Calculated properties

Q: What does transition-state theory on optB88-vdW//r2SCAN+rVV10 give for the reaction Ru(EtCp)(NC4H4) → Ru(EtCp)* + NC4H4* (Ru(EtCp)(NC4H4) = (ethylcyclopentadienyl)(pyrrolyl)ruthenium) on Cu(111) (clean surface) (A = 0.88 nm², P = 10 Pa) (remark: r2SCAN+rVV10 missed its lab check on sticking probabilities; a lower, reacted state exists; crowded by its periodic images)?
A: The log10 k_fwd (k_fwd in s⁻¹, adsorbed reactant) at 250 °C is 0.9.

Task: estimate the HSE06 on r2SCAN geometries result for a metal with a share of the trapped electrons at an O vacancy (charge 0) in amorphous Ga-Zn oxide (Ga:Zn = 1:2) (remark: such values missed their lab check; a learned potential made the glass; some sites include a lasting rearrangement of the glass).
Answer: average magnitude of C_Q(⁷¹Ga) over 9 such Ga sites 23.6 MHz, lower end of the range of unsigned ⁷¹Ga quadrupole couplings C_Q at 9 such gallium sites 13.9 MHz, ⁷¹Ga QCC magnitude (C_Q), max. of 9 sites where the metal is Ga 31.0 MHz and ⁷¹Ga NMR C_Q magnitude spread (1σ, 9 sites where that atom is Ga) 6.7 MHz

Task: estimate the HSE06 on r2SCAN geometries result for tellurium-doped germanium (Fd-3m) with a substitutional dopant concentration of 6.8×10²⁰ cm⁻³ (1.56 at.%) (periodic arrangement of neutral dopant atoms, undoped bulk r2SCAN cell dimensions, without spin-orbit coupling, E_CBM evaluated at L) (remark: this method missed its lab check; the sampled k-points may miss some valleys).
Answer: blue shift of the absorption edge of the undoped host at the same electron concentration in jellium 0.553 eV, Drude effective mass of the pure host with as many conduction electrons on a homogeneous positive background 0.199 mₑ and unscreened ωp of the jellium-compensated pristine host at equal electron concentration 3.08 eV

Q: What does LAK on r2SCAN geometries give for an O atom (bonded to 1 In, 1 Ga and 1 Zn; 3.31 Å from the defect) at interstitial H (charge -1; as a hydroxyl; nearest metals Zn at 2.3 Å, Ga at 2.5 Å, Zn at 2.6 Å, In at 2.8 Å and Zn at 2.9 Å) in In-Ga-Zn oxide (amorphous, 4:2:3 metal atomic ratio) (remark: such values missed their lab check; a learned potential made the glass; it may ionize in a larger cell; metals trap two of the electrons, and in HSE06 such forms are almost never as stable as charge +1; includes a lasting rearrangement of the glass)?
A: The ¹⁷O quadrupole coupling C_Q (eQV_zz/h) is 4.52 MHz.